Computed values

According to HSE06 hybrid DFT, Cu at the Pt position (Cu$_{Pt}$) in Ca$_{3}$Pt$_{6}$PdB$_{2}$ (#12) (1 out of 18) has a substitutional energy of 1.2 eV.
At the mBEEF level, Fe substituting for Ge in ilmenite-type ZnGeO3 (R-3) (1 in 8) (remark: doubtful: it includes the strain energy of another functional's geometry) shows a substitutional energy of 1.6 eV.
At the r²SCAN+rVV10 level, Ca$_{2}$AlGeAs (#11) (remark: doubtful: the gap is so narrow that the bands may be crossed or inverted) shows a calculated E$_{g}$^dir of 0.144 eV.
According to HSE06 hybrid DFT, the (001) surface of Zr6N2O (Pnnm) (19.5 Å film) has a D(E) averaged from about 0.2 eV below to about 0.2 eV above E$_{F}$ of 0.443 states/eV per atom.